## monoclinic InGaTe3 (indium gallium telluride) (space group #12)
r2SCAN results
formation energy from the elements: -0.3 eV per atom

## ordered Sn0.5Ge0.5Se, 2D sheet
LDA results
calculated min. direct gap: 1.129 eV